First-principles data

compound & functional & mobility of holes parallel to the basal plane at T = 300 K [cm²/(V s)] & c-axis μ$_p$ at 300 K [cm²/(V s)] & mean in-plane hole mobility at 300 K (plane of strain) [cm²/(V s)] & hole mobility perpendicular to the strained plane at 300 K [cm²/(V s)] \\
\hline
2H-SnS$_2$ & PBEsol on HSE06 bands + spin-orbit coupling & 5.692 & 36.11 & 5.692 & 36.11 \\